DFT results

r2SCAN meta-GGA gives Cu2V3Ta in Amm2, No. 38 a density of 9.405 g/cm³, a mean distance to the nearest neighbour of 2.573 Å, a lattice constant a of 3.286 Å, a lattice constant b of 3.959 Å, a lattice constant c of 12.51 Å and a mean distance from V to its 14 nearest neighbours of 2.784 Å. DFT (PBEsol) predicts that HfZrPt16 in C2/m has a density of 20.29 g/cm³, a mean distance to the nearest neighbour of 2.776 Å, a lattice constant a of 9.258 Å, a lattice constant b of 8.390 Å, a lattice constant c of 7.892 Å and a β of the conventional cell of 115.1 °. DFT (PBEsol) predicts that Cu2NiCo4 in C2/m, No. 12 has a density of 9.374 g/cm³, a mean distance to the nearest neighbour of 2.414 Å, a lattice constant a of 10.80 Å, a lattice constant b of 2.464 Å, a lattice constant c of 6.069 Å and a β of the conventional cell of 112.4 °. r2SCAN meta-GGA predicts that Al3NiCoW3 in P-62c, No. 190 has a density of 10.82 g/cm³, a mean distance to the nearest neighbour of 2.607 Å, a lattice constant a of 7.014 Å, a lattice constant c of 5.404 Å, a mean distance from Co to its 11 nearest neighbours of 2.621 Å and a mean distance from Ni to its 11 nearest neighbours of 2.622 Å. DFT (PBEsol) predicts that RuFeCa2Ba4Se12 in C2/m, No. 12 has a density of 5.350 g/cm³, a mean distance to the nearest neighbour of 2.707 Å, a lattice constant a of 9.500 Å, a lattice constant b of 11.93 Å, a lattice constant c of 9.497 Å and a β of the conventional cell of 90.07 °. r2SCAN meta-GGA predicts that Co3FeV4Ta4 in P422, No. 89 has a density of 11.49 g/cm³, a mean distance to the nearest neighbour of 2.453 Å, a lattice constant a of 5.878 Å, a lattice constant c of 9.704 Å, a mean distance from Co to its 10 nearest neighbours of 2.503 Å and a mean distance from Fe to its 10 nearest neighbours of 2.498 Å. DFT (PBEsol) gives Sn2Pb3S3TeSe in Cm, No. 8 a density of 7.199 g/cm³, a mean distance to the nearest neighbour of 2.930 Å, a lattice constant a of 34.65 Å, a lattice constant b of 4.235 Å, a lattice constant c of 7.322 Å and a β of the conventional cell of 93.86 °. HSE06 hybrid DFT gives RbHI2 in I4/mcm a density of 3.575 g/cm³, a mean distance to the nearest neighbour of 2.395 Å, a lattice constant a of 8.226 Å, a lattice constant c of 9.342 Å and a mean distance from Rb to its 8 nearest neighbours of 3.862 Å. r2SCAN meta-GGA gives FeBeSi in I4mm, No. 107 a density of 5.391 g/cm³, a mean distance to the nearest neighbour of 2.301 Å and a mean distance from Fe to its 10 nearest neighbours of 2.341 Å. Experimentally, FeBeSi (Γ) has a density of 5.13 g/cm³. r2SCAN meta-GGA predicts that Ta3MoIr8Co4 in Cm has a density of 18.12 g/cm³, a mean distance to the nearest neighbour of 2.612 Å, a lattice constant a of 10.85 Å, a lattice constant b of 8.700 Å, a lattice constant c of 5.395 Å and a β of the conventional cell of 119.8 °. DFT (PBEsol) predicts that Sn2Sr3BaO8 in Cm, No. 8 has a density of 5.974 g/cm³, a mean distance to the nearest neighbour of 2.169 Å, a lattice constant a of 12.63 Å, a lattice constant b of 5.763 Å, a lattice constant c of 5.848 Å and a β of the conventional cell of 90.17 °. HSE06 hybrid DFT predicts that Hf3ZrNi4Ga2Bi2 in C2 has a density of 10.81 g/cm³, a mean distance to the nearest neighbour of 2.545 Å, a lattice constant a of 8.517 Å, a lattice constant b of 12.01 Å, a lattice constant c of 6.023 Å and a β of the conventional cell of 135.0 °. r2SCAN meta-GGA gives RuFeK2O6 in R3m, No. 160 a density of 4.053 g/cm³, a mean distance to the nearest neighbour of 2.067 Å, a lattice constant a of 5.222 Å, a lattice constant c of 17.24 Å, a mean distance from Ru to its 6 nearest neighbours of 1.913 Å and a mean distance from Fe to its 6 nearest neighbours of 1.878 Å. r2SCAN meta-GGA gives Al4Ni16Nb3Ta in P-43m, No. 215 a density of 8.571 g/cm³, a mean distance to the nearest neighbour of 2.472 Å, a lattice constant a of 6.634 Å, a mean distance from Nb to its 16 nearest neighbours of 2.783 Å and a mean distance from Ta to its 16 nearest neighbours of 2.774 Å. DFT (PBEsol) gives BiFeTi3Sc3Sb in P-6, No. 174 a density of 6.244 g/cm³, a mean distance to the nearest neighbour of 2.701 Å, a lattice constant a of 7.319 Å, a lattice constant c of 3.812 Å, a mean distance from Bi to its 9 nearest neighbours of 2.985 Å and a mean distance from Sb to its 9 nearest neighbours of 2.940 Å. r2SCAN meta-GGA predicts that GaCs3As2 in C2/c, No. 15 has a density of 3.751 g/cm³, a mean distance to the nearest neighbour of 2.988 Å, a lattice constant a of 11.33 Å, a lattice constant b of 10.38 Å, a lattice constant c of 9.821 Å and a β of the conventional cell of 108.6 °.